Calculated properties

compound; space group; method; remark; highest Γ-point phonon frequency [cm^-1]
AuTi4Zn; P4/mmm, tetragonal; DFT (PBEsol); without LO-TO splitting; 297
Mo2NbW3; Imma, orthorhombic; SevenNet-l3i5 (machine-learned potential); without LO-TO splitting; 217
BBiS4Sr; C2/m, monoclinic; DFT (PBEsol); without LO-TO splitting; 893
Sr2Cu6As5; I4/mmm; DFT (PBEsol); without LO-TO splitting; 210
Ga3IrY2; P6_3/mmc, hexagonal; DFT (PBEsol); without LO-TO splitting; 260
La2PdGe2; C2/m; PET-OMAD-S (machine-learned potential); without LO-TO splitting; 230
BiInS3; Pnma, orthorhombic; DFT (PBEsol); without LO-TO splitting; 313
CsK2O4Os; I-4m2, tetragonal; MACE-MPA-0 (machine-learned potential); without LO-TO splitting; 753